DFT results

Crystal, Symmetry, System, Method, Remark, γ_surf [J/m²], experiment
tetragonal Fe2As, P4/nmm, "(100) surface, 5.5 Å film", GGA-PBE, -, 1.40, -
CuPt-ordered In0.5Ga0.5As, R3m, "(11-20) face, 12.5 Å thick", PBE+D3(BJ), doubtful: it includes the strain energy of another functional's geometry, 0.68, -
Ga2AlAs2Sb, Cm, "(010) face, 4.2 Å thick", GGA-PBE, -, 0.44, -
ordered Hf0.5Ti0.5O2, C2/m, "(100) face, 6.1 Å thick", r²SCAN+D3(BJ)-ATM, doubtful: it includes the strain energy of another functional's geometry, 1.88, -
Bi2Sb2Se3Te3, Cm, "(010) face, 6.3 Å thick", GGA-PBE, -, 0.34, -
zinc-blende ZnTe, -, "(110) face, 13.1 Å thick", bond-order (force field), -, 0.74, "surface energy = 0.56 J/m² ((110) face, fracture energy, fracture experiments)"
MgCd2O3 (magnesium cadmium oxide), P3m1, "(11-20) face, 6.9 Å thick", GGA-PBEsol, -, 0.88, -
intermetallic Ag2Ni3Sn2, C2/m, "(001) face, 15.2 Å thick", r²SCAN, doubtful: it includes the strain energy of another functional's geometry, 1.15, -
ordered RuP0.5Sb0.5, Pmn21, "(100) face, 4.7 Å thick", r²SCAN, doubtful: it includes the strain energy of another functional's geometry, 1.36, -
Si4C3Ge, Cm, "(010) face, 8.0 Å thick", GGA-PBEsol, -, 1.13, -
intermetallic Ti3Pb, P63/mmc, "(0001) face, 7.1 Å thick", GGA-PBE, doubtful: it includes the strain energy of another functional's geometry, 1.39, -
YTaO4 (yttrium tantalum oxide), I-4m2, "(100) face, 4.0 Å thick", GGA-PBEsol, doubtful: it includes the strain energy of another functional's geometry, 0.64, -
ε-TaN, P-62m, "(10-10) face, 7.6 Å thick", GGA-PBE, -, 2.66, -
Pb4SnTe5, R-3m, "(11-20) surface, 4.5 Å film", GGA-PBEsol, -, 0.26, -
Pt, Fm-3m, "(110) face, 9.7 Å thick", EAM (force field), -, 1.75, Pt (Fm-3m): mean surface energy = 2.28 J/m² (solid at melting point)
GeSb2Te4, R-3m, "(10-11) face, 7.3 Å thick", PW91, doubtful: it includes the strain energy of another functional's geometry, 0.25, -